Computed values

formula & system & theory & C-Fe-N angle [degrees] \\
\hline
gaseous Fe(CO)2(NO)2⁺ & doublet, cation of: dicarbonyldinitrosyliron & ωB97X-D3(BJ) & 106 \\